Rb2LiIrI2Br4 (C2/m) by DFT-PBEsol (remark: doubtful) => hole mass (harmonic mean over directions) 2.180 m_e
Ga4 V2 Zn1 (I4/mmm, No. 139) by DFT-HSE06 (remark: without LO-TO splitting) => highest zone-center phonon 311 cm-1
AgBO2 (C2/m) by MACE-MPA-0 (machine-learned potential) => shear modulus (Hill average) 20.89 GPa, Young's modulus (Hill average) 55.49 GPa, Poisson's ratio (Hill average) 0.328, longitudinal speed of sound in a polycrystal 4.179 km/s, transverse speed of sound in a polycrystal 2.113 km/s, elastic Debye temperature 297.1 K
Hg3 Mg1 Te4 (P-4m2, No. 115) by N12 => lowest optical phonon at the zone centre (negative if imaginary) 21.43 cm⁻¹
Cl6 Ru1 Zr1 (P31m, No. 157) by DFT (LDA) => electron effective mass 1.64 m_e
Bi1 Ca2 O1 Sb1 Sr2 (I4mm, No. 107), uniaxial strain ε = +2% along [001] by BLYP => volume 30.2 Å³/atom
Sc2N (R-3m) by DFT-PBEsol (remark: without LO-TO splitting) => highest zone-center phonon 479 cm-1
As1 Bi1 Sr3 (Pmmn, No. 59) by SevenNet-0 (machine-learned potential) => shear modulus (Hill average) 11.61 GPa, Young's modulus (Hill average) 30.63 GPa, Poisson's ratio (Hill average) 0.319, longitudinal speed of sound in a polycrystal 2.996 km/s, transverse speed of sound in a polycrystal 1.545 km/s, elastic Debye temperature 154.1 K
O1 Pb1 (Imm2, No. 44), biaxially strained by +1.6% in the (001) plane, cell otherwise fixed by DFT-r2SCAN => mean distance to the nearest neighbour 2.278 Å, shortest distance from Pb to its first shell of neighbours 2.262 Å
MoAs2 (C2/m), at 10 GPa by DFT (LDA) => theoretical band gap 0.00 eV [experiment: MoAs2 (C2/m) at ambient pressure: band gap 0 eV (a metal, no gap)]
PdTl2F6 (Fm-3m), -2.25% uniaxial strain along [110] by HSE03 => theoretical band gap 2.67 eV
Mg2 Pd2 Sc1 (C2/m, No. 12), [001] axis strained by +1.6%, remaining dimensions unchanged by DFT-HSE06 (remark: doubtful: the k-mesh, or the interpolation on it, may be too coarse) => density of states within about 0.2 eV of the Fermi level 0.356 states/eV per atom
Mo1 Nb2 Ni3 Ti6 (Cmmm, No. 65) by DFT-PBEsol (remark: doubtful: it relaxed to a cell whose proportions differ from the given one's by over 8%) => theoretical band gap 0.00 eV
PdCuZn (I4mm) by DFT-PBEsol => formation energy -0.28 eV/atom
GeSi3 (C2/m) by DFT-r2SCAN => lowest optical phonon at the zone centre (negative if imaginary) 99.86 cm⁻¹
Al1 Hf1 O6 Sr2 (Fm-3m, No. 225) by DFT-r2SCAN => bulk modulus 172 GPa
As3 Ga3 In1 N1 (Amm2, No. 38) by PET-MAD-S 1.6 (machine-learned potential) => lowest optical phonon at the zone centre (negative if imaginary) -74.51 cm⁻¹
cubic ZnO2, biaxially strained by +1% in the (110) plane, cell otherwise fixed by DFT-PBEsol => static dielectric constant 11.1
alpha-SrSiO3 (C2/c) by DFT-PBEsol => static dielectric constant 7.8 [experiment: static permittivity 7 (approximate value)]
As2 Ga1 In4 P3 (R3m, No. 160), uniaxial strain ε = +3% along [11-20] by N12-SX => theoretical smallest direct gap 0.667 eV
Ir1 Pt10 Rh1 (C2/m, No. 12), biaxially strained by +4.5% in the (001) plane, cell otherwise fixed by HSE12 => theoretical band gap 0.00 eV
Bi1 Rh1 Zr1 (F-43m, No. 216) by DFT-PBEsol (remark: doubtful) => static dielectric constant 25.5
Au2 Mo3 Ta1 (Amm2, No. 38) by DFT-PBEsol => density of states within about 0.4 eV of the Fermi level 0.697 states/eV per atom, shear modulus (Hill average) 49.31 GPa, Young's modulus (Hill average) 138.2 GPa, highest zone-centre vibration of the computed cell 231.2 cm⁻¹, Poisson's ratio (Hill average) 0.402, longitudinal speed of sound in a polycrystal 4.501 km/s
Ga1 I1 O6 Pb1 (P312, No. 149), +0.5% (0001) biaxial strain by DFT-PBEsol => static dielectric constant 17.8